* baddeleyite (ZrO2), tungsten replacing zirconium (W_Zr), net spin 0 μB at charge +2 and 1 μB at charge +1: HSE06 transition level ε(+1/+2) measured from the VBM 2.96 eV, transition level ε(+1/+2) measured down from the CBM 2.33 eV
* substitutional Si on the S site in freestanding 2H-WS2 monolayer: HSE06 (remark: such values missed their lab check) transition level ε(-2/-1) measured from the VBM 2.69 eV, transition level ε(-2/-1) measured down from the CBM -0.33 eV, ε(-1/-2) vs. vacuum -3.43 eV
* low quartz (SiO2), zirconium replacing silicon (Zr_Si): r2SCAN with HSE06 band edges (remark: less sure for a partly filled d or f shell; the carriers may be the host's own; the host's gap may be too narrow) transition level ε(-2/0) measured from the VBM 7.16 eV, transition level ε(-2/0) measured down from the CBM 0.63 eV
* Sb adatom defect on a suspended 1T-SnS2 monolayer: dielectric-dependent range-separated hybrid r2SCAN (remark: depends on the cell's size; such values missed their lab check) transition level ε(0/+1) measured from the VBM 2.62 eV, donor ionization energy (0/+1) 0.96 eV, ε(+1/0) vs. vacuum -5.40 eV
* sapphire (Al2O3), fluorine–vacancy complex (F_O–V_O), in its lowest form at each charge: HSE06 (remark: its two charges lie on unlike sites or axes; not checked against measurements) transition level ε(0/+1) measured from the VBM 6.73 eV, pressure coefficient of the (+1/0) charge transition level with respect to the valence band edge 22 meV/GPa, d[E_C − ε(+1/0)]/dP 29 meV/GPa
* N_int inside the layer in free-standing MoSi2N4 monolayer: r2SCAN+rVV10 with spin–orbit coupling (remark: the same atoms are lower as another defect; such values missed their lab check) transition level ε(0/+1) measured from the VBM 0.03 eV, donor ionization energy (0/+1) 1.87 eV, ε(+1/0) vs. vacuum -5.44 eV, acceptor ionization energy (-1/0) 0.87 eV, transition level ε(-1/0) measured down from the CBM 1.03 eV, ε(0/-1) vs. vacuum -4.60 eV
* Ti_ad on the Se-terminated surface of free-standing monolayer MoSSe (Janus 2H): HSE06 (remark: the same atoms are lower as another defect; such values missed their lab check) transition level ε(0/+1) measured from the VBM 1.36 eV, donor ionization energy (0/+1) 0.74 eV, ε(+1/0) vs. vacuum -4.71 eV, acceptor ionization energy (-1/0) 2.22 eV, transition level ε(-1/0) measured down from the CBM -0.12 eV, ε(0/-1) vs. vacuum -3.84 eV
* substitutional S on the Zr site in freestanding 1T-ZrS2 monolayer: r2SCAN+rVV10 with spin–orbit coupling (remark: an unsure charge correction; such values missed their lab check) transition level ε(0/+2) measured from the VBM -0.17 eV, transition level ε(0/+2) measured down from the CBM 1.67 eV, ε(+2/0) vs. vacuum -6.93 eV